Within Boltzmann equation in the hybrid HSE06, DyO<sub>4</sub>Pa (P4/mmm, tetragonal) is found to have a ratio of coherences' conductivity κ<sub>C</sub> to total lattice thermal conductivity at 300 K (Boltzmann equation, HSE06) of 4.94 %, a highest-to-lowest directional ratio of lattice thermal conductivity κ<sub>l</sub> at 300 K obtained by solving the BTE with HSE06 of 1.25, a phonon thermal conductivity κ<sub>ph</sub> at 300 K in the direction of poorest heat conduction, calculated with HSE06 of 8.80 W/(m K), a phonon ⟨Γ/ω⟩ at 300 K (HSE06, BTE) of 2.84 % and an average lattice thermal conductivity at 300 K from the Boltzmann transport equation (HSE06) of 10.31 W/(m K). Within Boltzmann equation in the hybrid HSE06, MgV2O5 (Cmcm) is found to have a ratio of coherences' conductivity κ<sub>C</sub> to total lattice thermal conductivity at 300 K (Boltzmann equation, HSE06) of 6.39 % and a phonon ⟨Γ/ω⟩ at 300 K (HSE06, BTE) of 2.31 %. CaFeO2 (P-421m) was studied in Boltzmann equation in the hybrid HSE06, where its ratio of coherences' conductivity κ<sub>C</sub> to total lattice thermal conductivity at 300 K (Boltzmann equation, HSE06) equals 5.28 % and its phonon ⟨Γ/ω⟩ at 300 K (HSE06, BTE) equals 2.70 %. Ge<sub>2</sub>O<sub>5</sub>Sr (Pbam, orthorhombic) was studied in Boltzmann equation in the hybrid HSE06, where its ratio of coherences' conductivity κ<sub>C</sub> to total lattice thermal conductivity at 300 K (Boltzmann equation, HSE06) equals 5.78 %, its highest-to-lowest directional ratio of lattice thermal conductivity κ<sub>l</sub> at 300 K obtained by solving the BTE with HSE06 equals 1.54, its HSE06-BTE phonon thermal conductivity at 300 K, minimised over all directions equals 7.56 W/(m K), its phonon ⟨Γ/ω⟩ at 300 K (HSE06, BTE) equals 1.46 % and its directionally averaged HSE06 κ<sub>L</sub> at 300 K equals 9.25 W/(m K). Within Boltzmann equation in the hybrid HSE06, Ba<sub>2</sub>CoCu<sub>2</sub>O<sub>2</sub>S<sub>2</sub> (I4/mmm, tetragonal) is found to have a ratio of coherences' conductivity κ<sub>C</sub> to total lattice thermal conductivity at 300 K (Boltzmann equation, HSE06) of 10.94 % and a phonon ⟨Γ/ω⟩ at 300 K (HSE06, BTE) of 7.84 %. Within Boltzmann equation in the hybrid HSE06, beta-N<sub>4</sub>Si<sub>3</sub> (P6<sub>3</sub>/m, hexagonal) is found to have a ratio of coherences' conductivity κ<sub>C</sub> to total lattice thermal conductivity at 300 K (Boltzmann equation, HSE06) of 0.10 %, a highest-to-lowest directional ratio of lattice thermal conductivity κ<sub>l</sub> at 300 K obtained by solving the BTE with HSE06 of 2.36, a HSE06-BTE phonon thermal conductivity at 300 K, minimised over all directions of 137.84 W/(m K), a phonon ⟨Γ/ω⟩ at 300 K (HSE06, BTE) of 0.17 % and a directionally averaged HSE06 κ<sub>L</sub> at 300 K of 200.27 W/(m K). Measurements on N4Si3 (P63/m) find a thermal conductivity of 20 W/(m K) (ceramic, 298 K, hot-pressed 1900 °C, 4 wt% Y2O3 additive). Within Boltzmann equation in the hybrid HSE06, Cd<sub>2</sub>CuInS<sub>4</sub> (I-42m, tetragonal) is found to have a ratio of coherences' conductivity κ<sub>C</sub> to total lattice thermal conductivity at 300 K (Boltzmann equation, HSE06) of 1.86 %, a highest-to-lowest directional ratio of lattice thermal conductivity κ<sub>l</sub> at 300 K obtained by solving the BTE with HSE06 of 1.09, a HSE06-BTE phonon thermal conductivity at 300 K, minimised over all directions of 7.63 W/(m K), a phonon ⟨Γ/ω⟩ at 300 K (HSE06, BTE) of 2.16 % and a directionally averaged HSE06 κ<sub>L</sub> at 300 K of 7.9 W/(m K). Within Boltzmann equation in the hybrid HSE06, As<sub>2</sub>Ba<sub>2</sub>Zn (Ibam, orthorhombic) is found to have a ratio of coherences' conductivity κ<sub>C</sub> to total lattice thermal conductivity at 300 K (Boltzmann equation, HSE06) of 9.51 %, a highest-to-lowest directional ratio of lattice thermal conductivity κ<sub>l</sub> at 300 K obtained by solving the BTE with HSE06 of 1.53, a HSE06-BTE phonon thermal conductivity at 300 K, minimised over all directions of 1.05 W/(m K), a phonon ⟨Γ/ω⟩ at 300 K (HSE06, BTE) of 2.74 %, an average lattice thermal conductivity at 300 K from the Boltzmann transport equation (HSE06) of 1.31 W/(m K) and an isotropically averaged κ<sub>ph</sub> for 20 nm grains at 300 K at the HSE06 level of 0.724 W/(m K). InScTe<sub>2</sub> (R-3m, rhombohedral) was studied in Boltzmann equation in the hybrid HSE06, where its ratio of coherences' conductivity κ<sub>C</sub> to total lattice thermal conductivity at 300 K (Boltzmann equation, HSE06) equals 9.49 % and its mode-averaged phonon linewidth normalized by frequency at 300 K with the HSE06 hybrid functional equals 5.0 %. Within Boltzmann equation in the hybrid HSE06, Se<sub>4</sub>TlY (P4/nbm, tetragonal) is found to have a ratio of coherences' conductivity κ<sub>C</sub> to total lattice thermal conductivity at 300 K (Boltzmann equation, HSE06) of 11.52 %, a highest-to-lowest directional ratio of lattice thermal conductivity κ<sub>l</sub> at 300 K obtained by solving the BTE with HSE06 of 3.03, a HSE06-BTE phonon thermal conductivity at 300 K, minimised over all directions of 0.46 W/(m K), a phonon ⟨Γ/ω⟩ at 300 K (HSE06, BTE) of 3.50 % and a directionally averaged HSE06 κ<sub>L</sub> at 300 K of 1.09 W/(m K). Within Boltzmann equation in the hybrid HSE06, CsPt<sub>2</sub>Se<sub>3</sub> (R-3m, rhombohedral) is found to have a ratio of coherences' conductivity κ<sub>C</sub> to total lattice thermal conductivity at 300 K (Boltzmann equation, HSE06) of 5.94 %, a highest-to-lowest directional ratio of lattice thermal conductivity κ<sub>l</sub> at 300 K obtained by solving the BTE with HSE06 of 8.62, a HSE06-BTE phonon thermal conductivity at 300 K, minimised over all directions of 0.32 W/(m K), a phonon ⟨Γ/ω⟩ at 300 K (HSE06, BTE) of 1.22 % and a directionally averaged HSE06 κ<sub>L</sub> at 300 K of 1.94 W/(m K). Within Boltzmann equation in the hybrid HSE06, BaN<sub>2</sub>Si (Cmce, orthorhombic) is found to have a ratio of coherences' conductivity κ<sub>C</sub> to total lattice thermal conductivity at 300 K (Boltzmann equation, HSE06) of 3.71 %, a highest-to-lowest directional ratio of lattice thermal conductivity κ<sub>l</sub> at 300 K obtained by solving the BTE with HSE06 of 2.79, a HSE06-BTE phonon thermal conductivity at 300 K, minimised over all directions of 3.14 W/(m K), a phonon ⟨Γ/ω⟩ at 300 K (HSE06, BTE) of 1.38 % and a directionally averaged HSE06 κ<sub>L</sub> at 300 K of 6.76 W/(m K). BCuSSe (Cc, monoclinic) was studied in Boltzmann equation in the hybrid HSE06, where its ratio of coherences' conductivity κ<sub>C</sub> to total lattice thermal conductivity at 300 K (Boltzmann equation, HSE06) equals 1.84 %, its highest-to-lowest directional ratio of lattice thermal conductivity κ<sub>l</sub> at 300 K obtained by solving the BTE with HSE06 equals 1.24, its phonon thermal conductivity κ<sub>ph</sub> at 300 K in the direction of poorest heat conduction, calculated with HSE06 equals 6.41 W/(m K), its phonon ⟨Γ/ω⟩ at 300 K (HSE06, BTE) equals 1.78 % and its average lattice thermal conductivity at 300 K from the Boltzmann transport equation (HSE06) equals 7.17 W/(m K). Within Boltzmann equation in the hybrid HSE06, V4O5F7 (P1) is found to have a ratio of coherences' conductivity κ<sub>C</sub> to total lattice thermal conductivity at 300 K (Boltzmann equation, HSE06) of 14.91 % and a phonon ⟨Γ/ω⟩ at 300 K (HSE06, BTE) of 2.36 %. Within Boltzmann equation in the hybrid HSE06, AgAlHg<sub>2</sub>S<sub>4</sub> (I-42m, tetragonal) is found to have a ratio of coherences' conductivity κ<sub>C</sub> to total lattice thermal conductivity at 300 K (Boltzmann equation, HSE06) of 15.10 %, a κ<sub>L</sub>,max/κ<sub>L</sub>,min (HSE06, 300 K) of 1.16, a phonon thermal conductivity κ<sub>ph</sub> at 300 K in the direction of poorest heat conduction, calculated with HSE06 of 0.77 W/(m K), a mode-averaged phonon linewidth normalized by frequency at 300 K with the HSE06 hybrid functional of 5.5 % and an average lattice thermal conductivity at 300 K from the Boltzmann transport equation (HSE06) of 0.86 W/(m K). stannite Ag<sub>2</sub>S<sub>4</sub>SnZn was studied in Boltzmann equation in the hybrid HSE06, where its ratio of coherences' conductivity κ<sub>C</sub> to total lattice thermal conductivity at 300 K (Boltzmann equation, HSE06) equals 5.80 %, its highest-to-lowest directional ratio of lattice thermal conductivity κ<sub>l</sub> at 300 K obtained by solving the BTE with HSE06 equals 1.33, its HSE06-BTE phonon thermal conductivity at 300 K, minimised over all directions equals 1.73 W/(m K), its phonon ⟨Γ/ω⟩ at 300 K (HSE06, BTE) equals 3.27 % and its directionally averaged HSE06 κ<sub>L</sub> at 300 K equals 2.1 W/(m K). Within Boltzmann equation in the hybrid HSE06, AlBiCdTe (R3m, rhombohedral) is found to have a ratio of coherences' conductivity κ<sub>C</sub> to total lattice thermal conductivity at 300 K (Boltzmann equation, HSE06) of 0.53 %, a highest-to-lowest directional ratio of lattice thermal conductivity κ<sub>l</sub> at 300 K obtained by solving the BTE with HSE06 of 1.16, a HSE06-BTE phonon thermal conductivity at 300 K, minimised over all directions of 6.62 W/(m K), a phonon ⟨Γ/ω⟩ at 300 K (HSE06, BTE) of 1.04 % and a directionally averaged HSE06 κ<sub>L</sub> at 300 K of 7.3 W/(m K). AgLaO<sub>2</sub> (R-3m, rhombohedral) was studied in Boltzmann equation in the hybrid HSE06, where its ratio of coherences' conductivity κ<sub>C</sub> to total lattice thermal conductivity at 300 K (Boltzmann equation, HSE06) equals 0.81 %, its highest-to-lowest directional ratio of lattice thermal conductivity κ<sub>l</sub> at 300 K obtained by solving the BTE with HSE06 equals 1.65, its HSE06-BTE phonon thermal conductivity at 300 K, minimised over all directions equals 11.25 W/(m K), its mode-averaged phonon linewidth normalized by frequency at 300 K with the HSE06 hybrid functional equals 2.3 % and its directionally averaged HSE06 κ<sub>L</sub> at 300 K equals 13.69 W/(m K). Within Boltzmann equation in the hybrid HSE06, orthorhombic LaO<sub>3</sub>Sc is found to have a ratio of coherences' conductivity κ<sub>C</sub> to total lattice thermal conductivity at 300 K (Boltzmann equation, HSE06) of 9.00 %, a highest-to-lowest directional ratio of lattice thermal conductivity κ<sub>l</sub> at 300 K obtained by solving the BTE with HSE06 of 1.18, a HSE06-BTE phonon thermal conductivity at 300 K, minimised over all directions of 4.57 W/(m K), a phonon ⟨Γ/ω⟩ at 300 K (HSE06, BTE) of 2.70 % and a directionally averaged HSE06 κ<sub>L</sub> at 300 K of 5.02 W/(m K). Within Boltzmann equation in the hybrid HSE06, delafossite CuO<sub>2</sub>Rh is found to have a ratio of coherences' conductivity κ<sub>C</sub> to total lattice thermal conductivity at 300 K (Boltzmann equation, HSE06) of 0.07 %, a κ<sub>L</sub>,max/κ<sub>L</sub>,min (HSE06, 300 K) of 1.14, a phonon thermal conductivity κ<sub>ph</sub> at 300 K in the direction of poorest heat conduction, calculated with HSE06 of 99.69 W/(m K), a mode-averaged phonon linewidth normalized by frequency at 300 K with the HSE06 hybrid functional of 0.3 % and an average lattice thermal conductivity at 300 K from the Boltzmann transport equation (HSE06) of 109.32 W/(m K). fergusonite YNbO4 (C2/c) was studied in Boltzmann equation in the hybrid HSE06, where its ratio of coherences' conductivity κ<sub>C</sub> to total lattice thermal conductivity at 300 K (Boltzmann equation, HSE06) equals 9.78 %, its κ<sub>L</sub>,max/κ<sub>L</sub>,min (HSE06, 300 K) equals 1.42, its phonon thermal conductivity κ<sub>ph</sub> at 300 K in the direction of poorest heat conduction, calculated with HSE06 equals 3.78 W/(m K), its mode-averaged phonon linewidth normalized by frequency at 300 K with the HSE06 hybrid functional equals 2.5 % and its average lattice thermal conductivity at 300 K from the Boltzmann transport equation (HSE06) equals 4.79 W/(m K). Within Boltzmann equation in the hybrid HSE06, ordered Cd<sub>0.8</sub>Zn<sub>0.2</sub>Te (R3m, rhombohedral) is found to have a ratio of coherences' conductivity κ<sub>C</sub> to total lattice thermal conductivity at 300 K (Boltzmann equation, HSE06) of 2.27 %, a highest-to-lowest directional ratio of lattice thermal conductivity κ<sub>l</sub> at 300 K obtained by solving the BTE with HSE06 of 1.05, a HSE06-BTE phonon thermal conductivity at 300 K, minimised over all directions of 4.40 W/(m K), a mode-averaged phonon linewidth normalized by frequency at 300 K with the HSE06 hybrid functional of 2.1 % and an average lattice thermal conductivity at 300 K from the Boltzmann transport equation (HSE06) of 4.55 W/(m K). Hf<sub>5</sub>K<sub>4</sub>O<sub>12</sub> (P-3m1, trigonal) was studied in Boltzmann equation in the hybrid HSE06, where its ratio of coherences' conductivity κ<sub>C</sub> to total lattice thermal conductivity at 300 K (Boltzmann equation, HSE06) equals 11.35 %, its highest-to-lowest directional ratio of lattice thermal conductivity κ<sub>l</sub> at 300 K obtained by solving the BTE with HSE06 equals 1.32, its HSE06-BTE phonon thermal conductivity at 300 K, minimised over all directions equals 3.82 W/(m K), its mode-averaged phonon linewidth normalized by frequency at 300 K with the HSE06 hybrid functional equals 2.5 % and its directionally averaged HSE06 κ<sub>L</sub> at 300 K equals 4.63 W/(m K). Within Boltzmann equation in the hybrid HSE06, ordered Mg<sub>0.8</sub>Hg<sub>0.2</sub>Se (R3m, rhombohedral) is found to have a ratio of coherences' conductivity κ<sub>C</sub> to total lattice thermal conductivity at 300 K (Boltzmann equation, HSE06) of 2.03 %, a highest-to-lowest directional ratio of lattice thermal conductivity κ<sub>l</sub> at 300 K obtained by solving the BTE with HSE06 of 4.00, a HSE06-BTE phonon thermal conductivity at 300 K, minimised over all directions of 1.62 W/(m K), a phonon ⟨Γ/ω⟩ at 300 K (HSE06, BTE) of 2.29 % and a directionally averaged HSE06 κ<sub>L</sub> at 300 K of 4.9 W/(m K). Within Boltzmann equation in the hybrid HSE06, La2SiN3 (Cmce) is found to have a ratio of coherences' conductivity κ<sub>C</sub> to total lattice thermal conductivity at 300 K (Boltzmann equation, HSE06) of 19.97 % and a phonon ⟨Γ/ω⟩ at 300 K (HSE06, BTE) of 3.51 %. Within Boltzmann equation in the hybrid HSE06, La<sub>2</sub>OPb (P4/nmm, tetragonal) is found to have a ratio of coherences' conductivity κ<sub>C</sub> to total lattice thermal conductivity at 300 K (Boltzmann equation, HSE06) of 2.00 % and a phonon ⟨Γ/ω⟩ at 300 K (HSE06, BTE) of 1.50 %. CuSc<sub>5</sub>Se<sub>4</sub> (I4/m, tetragonal) was studied in Boltzmann equation in the hybrid HSE06, where its ratio of coherences' conductivity κ<sub>C</sub> to total lattice thermal conductivity at 300 K (Boltzmann equation, HSE06) equals 2.59 % and its phonon ⟨Γ/ω⟩ at 300 K (HSE06, BTE) equals 0.77 %. Within Boltzmann equation in the hybrid HSE06, HfO<sub>5</sub>Y<sub>2</sub> (Cmcm, orthorhombic) is found to have a ratio of coherences' conductivity κ<sub>C</sub> to total lattice thermal conductivity at 300 K (Boltzmann equation, HSE06) of 3.09 %, a highest-to-lowest directional ratio of lattice thermal conductivity κ<sub>l</sub> at 300 K obtained by solving the BTE with HSE06 of 1.58, a HSE06-BTE phonon thermal conductivity at 300 K, minimised over all directions of 8.10 W/(m K), a phonon ⟨Γ/ω⟩ at 300 K (HSE06, BTE) of 1.65 %, an average lattice thermal conductivity at 300 K from the Boltzmann transport equation (HSE06) of 10.95 W/(m K) and an isotropically averaged κ<sub>ph</sub> for 20 nm grains at 300 K at the HSE06 level of 3.89 W/(m K). Within Boltzmann equation in the hybrid HSE06, SrZn2N2 (P-3m1) is found to have a ratio of coherences' conductivity κ<sub>C</sub> to total lattice thermal conductivity at 300 K (Boltzmann equation, HSE06) of 2.64 %, a κ<sub>L</sub>,max/κ<sub>L</sub>,min (HSE06, 300 K) of 1, a phonon thermal conductivity κ<sub>ph</sub> at 300 K in the direction of poorest heat conduction, calculated with HSE06 of 9.20 W/(m K), a mode-averaged phonon linewidth normalized by frequency at 300 K with the HSE06 hybrid functional of 2.9 % and an average lattice thermal conductivity at 300 K from the Boltzmann transport equation (HSE06) of 9.22 W/(m K). Within Boltzmann equation in the hybrid HSE06, Al2Te3 (Cc) is found to have a ratio of coherences' conductivity κ<sub>C</sub> to total lattice thermal conductivity at 300 K (Boltzmann equation, HSE06) of 1.97 %, a highest-to-lowest directional ratio of lattice thermal conductivity κ<sub>l</sub> at 300 K obtained by solving the BTE with HSE06 of 1.59, a HSE06-BTE phonon thermal conductivity at 300 K, minimised over all directions of 2.33 W/(m K), a phonon ⟨Γ/ω⟩ at 300 K (HSE06, BTE) of 0.95 % and a directionally averaged HSE06 κ<sub>L</sub> at 300 K of 2.8 W/(m K). Within Boltzmann equation in the hybrid HSE06, HfLi<sub>2</sub>O<sub>6</sub>W (R3, rhombohedral) is found to have a ratio of coherences' conductivity κ<sub>C</sub> to total lattice thermal conductivity at 300 K (Boltzmann equation, HSE06) of 10.43 %, a highest-to-lowest directional ratio of lattice thermal conductivity κ<sub>l</sub> at 300 K obtained by solving the BTE with HSE06 of 1.27, a HSE06-BTE phonon thermal conductivity at 300 K, minimised over all directions of 3.92 W/(m K), a mode-averaged phonon linewidth normalized by frequency at 300 K with the HSE06 hybrid functional of 3.7 % and a directionally averaged HSE06 κ<sub>L</sub> at 300 K of 4.27 W/(m K). BiInO2 (P63/mmc) was studied in Boltzmann equation in the hybrid HSE06, where its ratio of coherences' conductivity κ<sub>C</sub> to total lattice thermal conductivity at 300 K (Boltzmann equation, HSE06) equals 3.46 % and its phonon ⟨Γ/ω⟩ at 300 K (HSE06, BTE) equals 3.96 %.